DFT results

Crystal  Case  Method  Remark  Pseudocubic short-axis length [Å]  Second-longest pseudocubic lattice parameter [Å]  Longest cell edge in the pseudocubic setting [Å]
Sr-doped polar orthorhombic ZrO2 (Pca2₁) with Sr on 6.25% of cation sites and charge-compensating vacancies on 3.12% of O sites  epitaxially strained to the (111) plane of the polar phase at 0% biaxial strain, in its own lowest-energy orientation, single Zr30Sr2O62 SQS  DFT (r2SCAN)  not checked against measurements  5.079  5.150  5.307
Sc-doped polar orthorhombic Hf0.5Zr0.5O2 (Pca2₁) with Sc on 12.5% of cation sites and charge-compensating vacancies on 3.12% of O sites  epitaxially strained to the (001) plane of the polar phase at +2% biaxial strain, in its own lowest-energy orientation, single Hf14Zr14Sc4O62 SQS  DFT (LDA)  not checked against measurements  4.943  5.106  5.245